First-principles data

Q: What does r²SCAN+SOC give for a neutral La monovacancy (V$_\text{La}$) in La$_2$Cu$_2$GeSn [P$\bar{6}$m2] (24-site supercell, all Δμ = 0 relative to the elemental phases) (remark: doubtful: it includes the strain energy of another functional's geometry)?
A: The formation energy is 4.37 eV.

Q: What does PET-OMat-S (machine-learned potential) give for the (101) surface of Nb5WMn4 [P4/mmm] (12.0 Å film)?
A: The surface energy is 2.79 J/m2.

Q: What does PBEsol give for Sn substituting for Zn in Y4Au3Zn [P4/mmm] (1 in 4)?
A: The substitution energy is -0.73 eV.

Q: What does r2SCAN give for GeCr$_2$VSe$_2$S$_4$ [P1]?
A: The density of states within about 0.4 eV of the Fermi level is 0.286 states/eV per atom, the spin polarisation near the Fermi level is 41.41 % and the largest spin moment on one atom is 2.990 μB.

Task: estimate the vdW-DF2 result for substitutional Zn on the In site (Zn$_\text{In}$) in barium indium rhenium oxide Ba$_2$InReO$_6$ [Fm$\bar{3}$m] (site fraction 1/4).
Answer: density of states within about 0.4 eV of the Fermi level 0.360 states/eV per atom, spin polarisation near the Fermi level 84.78 %, net spin moment of the cell 6.998 μB and largest spin moment on one atom 1.294 μB

Task: estimate the mBEEF result for I substituting for S (site 3 of 7) in TaW3S7Te [P1] (1 in 14).
Answer: density of states within about 0.4 eV of the Fermi level 0.186 states/eV per atom

Task: estimate the HSE06 result for the (010) surface of strontium sulfide SrS$_3$ [Aea2] (12.1 Å slab).
Answer: electron affinity 3.23 eV

Q: What does r2SCAN give for the (010) surface of AuAsTe [Cm] (4.0 Å slab)?
A: The work function is 3.96 eV.

Task: estimate the HISS result for Ni substituting for Pt in Sr2PtPd3 [R-3m] (1 in 4).
Answer: density of states within about 0.4 eV of the Fermi level 0.242 states/eV per atom

Task: estimate the LAK result for a neutral Sr interstitial (Sr$_\text{i}$) in barium strontium bromide Ba$_2$SrBr$_6$ [P31m] (supercell of 27 atoms) (remark: doubtful).
Answer: calculated gap between filled and empty levels 0.114 eV

Task: estimate the r2SCAN result for Nb$_2$CP [P6$_3$/mmc].
Answer: volume 13.6 Å³/atom

Task: estimate the HISS result for the (010) surface of CdPb$_3$SeTe$_3$ [Amm2] (17.6 Å slab).
Answer: ionization energy 5.00 eV